Simulation summary

| formula | system | theory | remark | E_c,int from the path's maximum slope, forward direction [MV/cm] | E_c (intrinsic, max. path slope, backward) [MV/cm] |
|---|---|---|---|---|---|
| Y-doped polar orthorhombic Hf0.5Zr0.5O2 (Pca2₁) with Y on 6.25% of cation sites and charge-compensating vacancies on 1.56% of O sites | (111) film at -3% biaxial strain, one quasi-random Hf15Zr15Y2O63 cell, uniform polarization reversal with oxygen crossing the cation planes, through Pbcm | r2SCAN+rVV10 | this method missed its lab check; real films switch at far lower fields | 14.2 | 13.4 |
| HfO2:Si (polar orthorhombic, Pca2_1) with Si on 3.12% of cation sites and 1.56% of O sites vacant, the vacancies uncompensated | stress-free, one quasi-random Hf31SiO63 cell, uniform polarization reversal through the tetragonal structure | DFT (r2SCAN) | the same calculation in r2SCAN+rVV10 missed its lab check; real films switch at far lower fields | 12.7 | 12.4 |
| polar orthorhombic (Pca21) Hf0.5Zr0.5O2 with Ce on 6.25% of the cation sites | (111) film at +1% biaxial strain, one quasi-random Hf15Zr15Ce2O64 cell, uniform polarization reversal with the polar and spacer layers swapping roles | DFT (r2SCAN) | the same calculation in r2SCAN+rVV10 missed its lab check; another path to the same state is lower; real films switch at far lower fields | 11.4 | 11.3 |
| wurtzite Al0.67Sc0.33N in which Ca replaces 4.17% of the cations and O replaces 4.17% of the anions | stress-free, one quasi-random Al30Sc16Ca2N46O2 cell, uniform polarization reversal through the layered hexagonal structure | DFT (r2SCAN) | the same calculation in r2SCAN+rVV10 missed its lab check; real films switch at far lower fields | 13.0 | 14.2 |
| wurtzite-type AlN with magnesium substituted on 25% and tantalum on 12.5% of the cation sites | stress-free, one quasi-random Al30Mg12Ta6N48 cell, uniform polarization reversal through the layered hexagonal structure | DFT-LDA | the same calculation in r2SCAN+rVV10 missed its lab check; real films switch at far lower fields | 9.8 | 8.7 |
| Hf0.5Zr0.5O2 in the polar orthorhombic Pca2_1 phase | (111) film at +1% biaxial strain, one quasi-random Hf16Zr16O64 cell, uniform polarization reversal with oxygen crossing the cation planes, through Pbcm | DFT (r2SCAN) | the same calculation in r2SCAN+rVV10 missed its lab check; real films switch at far lower fields | 16.7 | 16.8 |
| polar orthorhombic (Pca21) ZrO2 with uncompensated vacancies on 6.25% of the O sites | stress-free, Zr32O60 cell, uniform polarization reversal with oxygen crossing the cation planes, through Pbcm | DFT (PBEsol) | the same calculation in r2SCAN+rVV10 missed its lab check; real films switch at far lower fields | 10.6 | 10.3 |
| polar orthorhombic (Pca21) HfO2 with Si on 6.25% of the cation sites | stress-free, one quasi-random Hf30Si2O64 cell, uniform polarization reversal through the tetragonal structure | DFT (r2SCAN) | the same calculation in r2SCAN+rVV10 missed its lab check; the tetragonal structure is distorted; real films switch at far lower fields | 11.2 | 28.5 |
| HfO2 in the polar orthorhombic Pca2_1 structure with Zr replacing 25% of the cations, the dopants filling adjacent (001) cation planes of the polar phase in turn | stress-free, Hf24Zr8O64 cell, uniform polarization reversal with oxygen crossing the cation planes, through Pbcm | DFT (PBEsol) | the same calculation in r2SCAN+rVV10 missed its lab check; real films switch at far lower fields | 17.0 | 17.0 |
| Ti-substituted Pca2₁ HfO2, 6.25% of cation sites | (111) film at +3% biaxial strain, one quasi-random Hf30Ti2O64 cell, uniform polarization reversal with oxygen crossing the cation planes, through Pbcm | DFT-LDA | the same calculation in r2SCAN+rVV10 missed its lab check; real films switch at far lower fields | 17.7 | 18.7 |
| polar orthorhombic (Pca21) Hf0.5Zr0.5O2 with Sc on 12.5% of the cation sites and compensating vacancies on 3.12% of the O sites | stress-free, one quasi-random Hf14Zr14Sc4O62 cell, uniform polarization reversal through the tetragonal structure | r2SCAN+rVV10 | this method missed its lab check; real films switch at far lower fields | 5.5 | 5.2 |
| wurtzite AlN with La on 16.7% of the cation sites | (0001) film at +3% biaxial strain, one quasi-random Al40La8N48 cell, uniform polarization reversal through the layered hexagonal structure | r2SCAN+rVV10 | this method missed its lab check; real films switch at far lower fields | 26.2 | 25.2 |